compound, symmetry, case, theory, remark, result
barium lanthanum ruthenium oxide Ba2LaRuO6, #2, "sodium replacing barium, 1/6 substitution", TM, not the ground state, net μ_spin per cell 8 μ_B; maximum spin magnetic moment on a single atom 1.867 μ_B
bismuth oxyselenide, #139, "cadmium replacing bismuth, 1/10 substitution", rev-vdW-DF2, "doubtful: a missing or small moment may come from starting with too little spin, or none", net μ_spin per cell 0.001 μ_B; maximum spin magnetic moment on a single atom 0.000 μ_B
ordered W0.75Mo0.25S0.25Se1.75, #6, "bismuth replacing selenium (site 6 of 7), 1/14 substitution", DD-r²SCANH, doubtful, net μ_spin per cell 0.500 μ_B; maximum spin magnetic moment on a single atom 0.090 μ_B
copper platinum fluoride CuPtF6, #2, "chromium replacing platinum, 1/6 substitution", mBEEF, -, net μ_spin per cell 8 μ_B; maximum spin magnetic moment on a single atom 2.036 μ_B
Cs4Sb2O5, #8, "neutral antimony vacancy (site 2 of 2), 44-atom host supercell", PBEsol, -, net μ_spin per cell 1.047 μ_B; maximum spin magnetic moment on a single atom 0.829 μ_B
tetragonal Rb2KInF6, -, "lead replacing indium, 1/4 substitution", TASK, -, net μ_spin per cell 1.005 μ_B; maximum spin magnetic moment on a single atom 0.371 μ_B
Cs4HClBr2, #10, "tellurium replacing bromine (site 2 of 2), 1/8 substitution", PBEsol, -, net μ_spin per cell 1 μ_B; maximum spin magnetic moment on a single atom 0.546 μ_B
CuAs3O8, C2/m, "Ni substituting for Cu, 1 in 4", r²SCAN, doubtful, net μ_spin per cell 3 μ_B
zirconium titanium nitride ZrTi2N3, #164, "manganese replacing titanium (site 1 of 2), 25% Mn-doped", HSE06, -, net μ_spin per cell 1.166 μ_B; maximum spin magnetic moment on a single atom 1.179 μ_B
rock-salt magnesium selenide, #225, "tantalum replacing magnesium, 1/27 substitution", TASK, -, net μ_spin per cell 3.004 μ_B; maximum spin magnetic moment on a single atom 2.016 μ_B
cobalt nickel oxide CoNi4O8, #12, "platinum replacing nickel (site 3 of 3), 1/8 substitution", HSE06, -, net μ_spin per cell 6 μ_B; maximum spin magnetic moment on a single atom 1.582 μ_B
orthorhombic inverse perovskite Sr3SiO, -, "arsenic replacing silicon, 1/8 substitution", PBEsol, doubtful, net μ_spin per cell 0.254 μ_B; maximum spin magnetic moment on a single atom 0.005 μ_B
ordered MoSe0.75Te1.25, #6, "aluminum replacing molybdenum (site 4 of 4), 25% Al-doped", r²SCAN, "doubtful: the moment doesn't fit the electron count, so bands are partly filled on this k-mesh", net μ_spin per cell 1.428 μ_B; maximum spin magnetic moment on a single atom 1.154 μ_B
lithium strontium chromium fluoride LiSrCrF6, #149, "neutral fluorine self-interstitial, 27-atom host supercell", SCAN+rVV10, -, net μ_spin per cell 8 μ_B; maximum spin magnetic moment on a single atom 2.826 μ_B
Mn-Co-Al compound Mn2CoAl, #216, "zinc replacing aluminum, 25% Zn-doped", r²SCAN, "doubtful: the run may have ended in a false, metastable or unconverged electronic or spin state", net μ_spin per cell 31 μ_B; maximum spin magnetic moment on a single atom 3.604 μ_B
potassium sodium sulfide KNaS, #129, "neutral potassium vacancy, 24-atom host supercell", AM05, -, net μ_spin per cell 0.975 μ_B; maximum spin magnetic moment on a single atom 0.150 μ_B
calcium manganese iodide Ca2MnI6, -, "bromine replacing iodine in a sheet, 1/24 substitution", r²SCAN+rVV10, -, net μ_spin per cell 20 μ_B; maximum spin magnetic moment on a single atom 4.665 μ_B
Rb2SiH5F, #107, "neutral hydrogen vacancy (site 1 of 2), 36-atom host supercell", AM05, -, net μ_spin per cell 1 μ_B; maximum spin magnetic moment on a single atom 0.040 μ_B
indium aluminum antimonide InAl5Sb6, #6, "neutral indium vacancy, 48-atom host supercell", PBEsol, doubtful, net μ_spin per cell 0.208 μ_B; maximum spin magnetic moment on a single atom 0.040 μ_B
ordered Mg0.25Zn0.75Se, #121, "silver replacing zinc (site 1 of 2), 1/12 substitution", PBEsol, "doubtful: the k-mesh, or the interpolation on it, may be too coarse", net μ_spin per cell 0.297 μ_B; maximum spin magnetic moment on a single atom 0.047 μ_B
barium hafnium iron oxide Ba3HfFe2O9, #164, "neutral oxygen vacancy (next to 2 Fe), 30-atom host supercell", PBEsol, "doubtful: the moment doesn't fit the electron count, so bands are partly filled on this k-mesh", net μ_spin per cell 15.82 μ_B; maximum spin magnetic moment on a single atom 3.294 μ_B
ilmenite-type nickel titanate, -, "hafnium replacing titanium, 1/8 substitution", r²SCAN+rVV10, not the ground state, net μ_spin per cell 16 μ_B; maximum spin magnetic moment on a single atom 1.665 μ_B
Cd6S5Se, #21, "neutral cadmium vacancy (next to 4 S), 24-atom host supercell", LDA, "doubtful: the moment doesn't fit the electron count, so bands are partly filled on this k-mesh", net μ_spin per cell 0.609 μ_B; maximum spin magnetic moment on a single atom 0.115 μ_B
Cs2Sr2AsBi, #99, "germanium replacing bismuth, 1/4 substitution", MS0, -, net μ_spin per cell 1 μ_B; maximum spin magnetic moment on a single atom 0.267 μ_B
cesium rhenium oxide Cs3ReO4, #44, "arsenic replacing oxygen (5-fold site), 25% As-doped", HSEsol, -, net μ_spin per cell 1 μ_B
indium titanate, #63, "neutral titanium vacancy, 32-atom host supercell", PBEsol, -, net μ_spin per cell 2 μ_B; maximum spin magnetic moment on a single atom 0.574 μ_B
titanium gallium fluoride TiGa2F8, #12, "germanium replacing gallium, 1/6 substitution", r²SCAN-L, -, net μ_spin per cell 1 μ_B; maximum spin magnetic moment on a single atom 0.647 μ_B
CoPtNi2, I-4m2, "neutral Co vacancy, 32-atom cell", HSE06, -, net μ_spin per cell 33.58 μ_B; maximum spin magnetic moment on a single atom 2.375 μ_B
SrNi2TeO6, #146, "neutral copper interstitial, 40-atom host supercell", PBEsol, -, net μ_spin per cell 0.926 μ_B; maximum spin magnetic moment on a single atom 1.278 μ_B
magnesium palladium copper oxide MgPdCuO4, #74, "gold replacing copper, 1/4 substitution", r²SCAN+D3(BJ), "doubtful: the moment doesn't fit the electron count, so bands are partly filled on this k-mesh", net μ_spin per cell 2.589 μ_B; maximum spin magnetic moment on a single atom 0.674 μ_B
indium bismuth oxide InBiO4, #13, "neutral antisite indium on the bismuth sublattice, 24-atom host supercell", LAK, -, net μ_spin per cell 2 μ_B; maximum spin magnetic moment on a single atom 0.692 μ_B
Sr2La2O5, Cmce, "Ba substituting for La, 1 in 8", optB88-vdW, "doubtful: the moment doesn't fit the electron count, so bands are partly filled on this k-mesh", net μ_spin per cell 0.662 μ_B; maximum spin magnetic moment on a single atom 0.086 μ_B